We ran r2SCAN on orthorhombic ErLaO3 (Pnma, orthorhombic) and found that its ρ is 7.89 g cm⁻³ and its energy above the convex hull of competing phases is 4 meV per atom.
We ran HSE06 on Ba4Ga2O7 (P21/c) and found that its theoretical bandgap is 4.97 eV.
We ran HSE06 on orthorhombic InMg2AgSe4 (Pmn2_1, orthorhombic) (temperature: 300) and found that its highest principal lattice thermal conductivity at 300 K from the Peierls–Boltzmann equation with the HSE06 hybrid functional is 2.68 W/m-K, its average isotopically pure lattice thermal conductivity at 300 K (BTE, HSE06) is 2.42 W/m-K, its relative weight of the four-phonon channel in the scattering of phonons that carry heat, from HSE06-based Boltzmann transport at 300 K is 22.0 %, its phonon mean free path at 50% cumulative lattice thermal conductivity at 300 K (BTE, HSE06) is 110.6 nm, its aa component of the lattice thermal conductivity tensor at 300 K (phonon Boltzmann equation, DFT-HSE06) is 2.42 W/m-K and its lattice contribution to the thermal conductivity along b at 300 K (Boltzmann transport, HSE06 hybrid functional) is 2.09 W/m-K.
We ran r2SCAN, from the elastic constants on monoclinic CsTe4 (P2_1/c, monoclinic) and found that its polycrystalline longitudinal sound velocity is 2.11 km s⁻¹, its shear-wave speed in the polycrystal is 1.16 km s⁻¹ and its ΘD (elastic) is 107 K.
We ran AMSET without the carriers' screening of phonons (r2SCAN's bands fitted to HSE06's, with spin-orbit coupling) on hexagonal Y2O2S (P-3m1, trigonal) and found that its relative contribution of polar optical phonons to electron scattering in the pure crystal at 600 K is 100 %, its n-type power factor anisotropy at 600 K (AMSET, best-axis peak over worst-axis value at the same doping) is 1.1, its (S²σ)_max along the best-performing axis (n-type, T = 600 K, AMSET) is 5.0 μW/(cm K²), its AMSET n-type conductivity at 600 K for n = 10¹⁹ cm⁻³ is 14 S/cm and its μe (n = 10¹⁹ cm⁻³, 600 K, AMSET) is 9 cm²/(V s).
We ran r2SCAN on BiMnS2Cl (Pnma) and found that its max. atomic moment is 4.34 Bohr magnetons, its saturation magnetisation μ_0M_s is 0.00 T and its magnetic energy difference ΔE = E_other − EFM (lowest-energy other order) is -27 meV per magnetic atom.
When orthorhombic ThGe2 (Cmmm, orthorhombic) is calculated with r2SCAN, the net magnetic moment μ is 0.00 μ_B/atom.
When Sc3Te2S2 (C2/m) is calculated with r2SCAN, the elastic shear modulus is 37 GPa and the elastic modulus is 92 GPa.